{"compound": "bare TiN(100)", "system": "ordered monolayer of the phosphonic acid C6H2F5O3P (R-PO(OH)2 → RPO3H* + ½ H2, R = pentafluorophenyl), 3.74 molecules per nm², 2 per cell", "method": "optB88-vdW on rev-vdW-DF2 geometries", "remark": "not checked against measurements; noisy by about 0.05 eV", "work function Φ of the uncoated substrate [eV]": 3.20}